| crystal | symmetry | case | theory | remark | CBM effective mass [m₀] |
|---|---|---|---|---|---|
| TaNa$_2$FrO$_4$ | I-42m | - | HISS | - | 0.49 |
| Ag2ThBr6 | P-31m | - | SCAN | - | 0.40 |
| Zr3Pt4Sb4 | I-42m | - | PBEsol | - | 0.35 |
| BeZnBr4 | I222 | - | rVV10 | - | 0.38 |
| TiGa$_2$CaO$_6$ | R3 | - | r2SCAN | doubtful | 3.30 |
| LuYLaF$_3$Br$_6$ | Cm | - | r²SCAN+D3(BJ)-ATM | - | 1.01 |
| AgYGe$_2$S$_4$ | P2/m | - | WC | doubtful | 0.65 |
| Cs4Au2PBi | Amm2 | - | r²SCAN+D3(BJ)-ATM | - | 0.50 |
| InGeO$_3$ | P-31m | - | r²SCAN+D3(BJ) | - | 0.26 |
| AgYSeS | P3m1 | superlattice with 1/1 periodicity | LDA | - | 0.22 |
| CaSiF₆ | Fm-3m, No. 225 | - | vdW-DF-cx | - | 0.57 |
| AuYOSe | Cmme | - | rMS-RPBEl | - | 0.78 |